Compound  Space group  System  Theory  Result
ZnCuYP<sub>2</sub>  No. 156  -  PBE  ΔH<sub>f</sub> -0.79 eV atom⁻¹
AlGa<sub>2</sub>InAs<sub>2</sub>P<sub>2</sub>  No. 6  3/3 SL  PBEsol+D3(BJ)  average electron effective mass 0.09 m_0
HgZnSTe  P3m1  -  Stillinger-Weber (force field)  bulk elastic modulus 65 GPa
Ir2Pd3  Immm  -  PBEsol  density of states within about 0.4 eV of the Fermi energy 1.365 states/eV per atom